Within r²SCAN, Cu substituting for Mn in a sheet of HMnCl3 (1 in 6) (remark: not the ground state; doubtful) is found to have a conduction band minimum below the vacuum level of 6.2 eV.

Within rev-vdW-DF2, tetragonal Cs2RuO2Cl4(100) (I4/mmm, No. 139) (thickness t = 14.5 Å) is found to have a conduction band minimum below the vacuum level of 5.0 eV.

Within r²SCAN, orthorhombic Cu2HgSiS2Se2(110) (Fmm2, No. 42) (thickness t = 11.1 Å) is found to have a conduction band minimum below the vacuum level of 5.4 eV.

Within r2SCAN+rVV10, tetragonal NaAg2Cl3(001) (I4/mmm, No. 139) (thickness t = 16.4 Å) is found to have a conduction band minimum below the vacuum level of 3.9 eV.

Within HSEsol, the (010) surface of ScIn2N3 (Immm) (9.3 Å film) is found to have a conduction band minimum below the vacuum level of 3.0 eV.

A slab model of the (110) surface of ordered Mg0.5Zn0.5Te (thickness ~11 Å, S replacing the outermost Te atoms) was studied in r²SCAN, where its conduction band minimum below the vacuum level equals 3.5 eV.

Within r²SCAN, the (001) surface of TlPO3 (P21/c) (18.1 Å film) is found to have a conduction band minimum below the vacuum level of 2.5 eV.

Within HSEsol, trigonal ordered Cd0.5Hg0.5S0.5Se0.5(11-20) (P3m1, No. 156) (thickness t = 10.6 Å) is found to have a conduction band minimum below the vacuum level of 4.4 eV.

Within GGA-PBEsol, a slab model of the (11-20) surface of BaTiF6 (thickness ~7 Å, Br replacing the outermost F atoms) is found to have a conduction band minimum below the vacuum level of 5.2 eV.

orthorhombic Ag2S(001) (P212121, No. 19) (thickness t = 10.6 Å) was studied in HSE, where its conduction band minimum below the vacuum level equals 5.1 eV. Experiment gives Ag2S (P21/c) an electron affinity of 3.66 eV.

A 2D sheet of NbO2I was studied in HSE, where its conduction band minimum below the vacuum level equals 4.3 eV.

Within HSE, tetragonal Ba3In2O4S2(101) (I4/mmm, No. 139) (thickness t = 12.7 Å) is found to have a conduction band minimum below the vacuum level of 3.7 eV.

Within sX-LDA, trigonal GaAl2N3(10-10) (P31m, No. 157) (thickness t = 14.1 Å) is found to have a conduction band minimum below the vacuum level of 3.1 eV.

Within HSE, a neutral Se-on-S antisite (site 4 of 5) in a sheet of Sn4GeS5Se5 (30-atom cell) (remark: doubtful) is found to have a conduction band minimum below the vacuum level of 5.4 eV.

The (100) surface of AgCu2PSe4 (I-42m) (8.6 Å film) was studied in r²SCAN, where its conduction band minimum below the vacuum level equals 4.4 eV.

monoclinic Ba4PbAt4(001) (C2/m, No. 12) (thickness t = 10.6 Å) was studied in N12-SX, where its conduction band minimum below the vacuum level equals 2.3 eV.

Within HSE, monoclinic ordered In0.4Ga0.2Al0.4As(100) (C2, No. 5) (thickness t = 9.2 Å) is found to have a conduction band minimum below the vacuum level of 3.5 eV.

monoclinic Hg2ZnSeTe2(010) (Cm, No. 8) (thickness t = 6.6 Å) was studied in GGA-PBEsol, where its conduction band minimum below the vacuum level equals 4.1 eV.

monoclinic MgGaAs(100) (C2, No. 5) (thickness t = 11.1 Å) was studied in HSE, where its conduction band minimum below the vacuum level equals 4.1 eV.

monoclinic YScO4(010) (Cm, No. 8) (thickness t = 5.3 Å) was studied in HSE, where its conduction band minimum below the vacuum level equals 1.3 eV.

tetragonal FrK2NbO4(100) (I-42m, No. 121) (thickness t = 6.5 Å) was studied in HSE, where its conduction band minimum below the vacuum level equals 1.5 eV.

Within DFT-LDA, orthorhombic GaAlNAs(110) (P2221, No. 17) (thickness t = 7.1 Å) is found to have a conduction band minimum below the vacuum level of 4.3 eV.

Within r²SCAN, monoclinic CsCaMnCl6(100) (C2, No. 5) (thickness t = 10.4 Å) is found to have a conduction band minimum below the vacuum level of 6.2 eV.

A 2D sheet of monoclinic LuSbI6 (C2, No. 5) (3L) was studied in optB88-vdW, where its conduction band minimum below the vacuum level equals 3.7 eV.

monoclinic Sr2GeO4(010) (P21/m, No. 11) (thickness t = 14.6 Å) was studied in HSE, where its conduction band minimum below the vacuum level equals 2.0 eV.

Within HSE, a neutral O vacancy (site 2 of 3) in a sheet of CuGeO3 (30-atom cell) (remark: not the ground state; doubtful) is found to have a conduction band minimum below the vacuum level of 5.3 eV.

hexagonal FrScSe2(11-20) (P63/mmc, No. 194) (thickness t = 8.0 Å) was studied in vdW-DF2, where its conduction band minimum below the vacuum level equals 2.6 eV.

Within r2SCAN+D3(BJ)-ATM+SOC, stannite CuZn2InS4(100) (thickness t = 8.1 Å) is found to have a conduction band minimum below the vacuum level of 3.6 eV.

A 2D sheet of monoclinic Ti2Sn3S4Se6 (Cm, No. 8) (2L) was studied in rev-vdW-DF2 (remark: doubtful), where its conduction band minimum below the vacuum level equals 5.7 eV.

orthorhombic HgZn2S3(010) (Fdd2, No. 43) (thickness t = 11.7 Å) was studied in r²SCAN, where its conduction band minimum below the vacuum level equals 4.2 eV.

Within r²SCAN, the (010) surface of Ba2HfOS3 (Immm) (12.4 Å film) is found to have a conduction band minimum below the vacuum level of 2.6 eV.

The (110) surface of Bi4S3Se3 (Pmc21) (7.8 Å film) was studied in BEEF-vdW, where its conduction band minimum below the vacuum level equals 4.4 eV.